Computed values

SiCl overlayer on Mo(321), slab area 1.11 × 10⁻¹⁴ cm² per cell by rev-vdW-DF2 (remark: at best metastable in rev-vdW-DF2) => ΔE_f per adsorbate at θ = 0.9 nm⁻² (ref. SiH4(g), HCl(g), H2(g)) -2.83 eV, ΔE_f per adsorbate at θ = 2.7 nm⁻² (ref. SiH4(g), HCl(g), H2(g)) -2.79 eV, ΔE_f per adsorbate at θ = 3.6 nm⁻² (ref. SiH4(g), HCl(g), H2(g)) -2.74 eV, ΔE_f per adsorbate at θ = 5.4 nm⁻² (ref. SiH4(g), HCl(g), H2(g)) -2.68 eV, ΔE_f per adsorbate at θ = 10.8 nm⁻² (ref. SiH4(g), HCl(g), H2(g)) -1.99 eV
the gas-phase reaction Mg(nacnac)2 → Mg(nacnac) + nacnac, nacnac: N,N'-dimethyl-2,4-pentanediiminato by a collision-limit estimate on ωB97M(2)//PBE0-D3(BJ) (remark: not checked against measurements) => log10(k∞,max/s⁻¹) at 200 °C -29.3, log10(k∞,max/s⁻¹) at 300 °C -20.5, log10(k∞,max/s⁻¹) at 400 °C -14.3
monoclinic hafnium oxide, defect pair of a fluorine dopant on an oxygen site and a vacancy on the hafnium sublattice (F_O–V_Hf), lowest-energy structure taken separately for each charge by DFT (r2SCAN) (remark: not checked against measurements) => relaxation volume ΔV_rel of the -3 charge state, Fermi energy at the valence band edge 8.8 Å³, charge-state -3 relaxation volume, Fermi level pinned to the conduction band edge 6.2 Å³, formation energy shift per percent of tensile biaxial (001) strain, q = -3, at E_F = E_V -159 meV/%, linear coefficient of E_f(ε) for uniaxial stress in the [100] direction, ε > 0 in tension, charge state -3, ε_F at the VBM -161 meV/%
CaCu2Si2 (space group I4/mmm) by RPBE + Boltzmann transport (remark: the same calculation in r2SCAN missed its lab check) => phonon-limited electrical resistivity along a at 373 K 13.8 uOhm cm, electron-phonon resistivity at 373 K along [001] 9.32 uOhm cm, average electrical resistivity over crystal directions at 373 K, phonon scattering only 11.9 uOhm cm